Computed values

IrAg2CsCl8 [P-1] | r²SCAN+rVV10 | 5p-projected electron count per Cs site in the occupied bands 6.0 | Cs 5p-band center vs. EF (occupied states) -6.88 eV | 4d-projected electron count per Ag site in the occupied bands 9.7 | Ag 4d-band center vs. EF (occupied states) -2.97 eV | 5d-projected electron count per Ir site in the occupied bands 7.2 | Ir 5d-band center vs. EF (occupied states) -2.94 eV
BaAs3 [C2/m] | r²SCAN+rVV10 | computed energy gap 0.0 eV